Simulation summary

LiBaBiI6 [P312] by SevenNet-l3i5 (machine-learned potential) -> formation enthalpy -1.18 eV per atom
CaAgBi [Pnma] by SevenNet-l3i5 (machine-learned potential) -> formation enthalpy -0.55 eV per atom
Sc2S2BrI [Pmm2] by SevenNet-0 (machine-learned potential) (remark: doubtful: it includes the strain energy of another functional's geometry) -> formation enthalpy -1.83 eV per atom
MnPt4Co2Ni2 [Immm] by PBEsol -> formation enthalpy -0.10 eV per atom
Hf2TiSnS8 [C2/m] by rVV10 -> formation enthalpy -1.30 eV per atom
Mg2Ag3In [P-3m1] by rVV10 (remark: doubtful: it includes the strain energy of another functional's geometry) -> formation enthalpy -0.16 eV per atom
ReCr2O6 [P42/mnm] by r2SCAN+rVV10 (remark: doubtful: it includes the strain energy of another functional's geometry) -> formation enthalpy -2.17 eV per atom
Cs2SnBr3ClI2 [Fmm2] by rSCAN (remark: doubtful: it includes the strain energy of another functional's geometry) -> formation enthalpy -1.45 eV per atom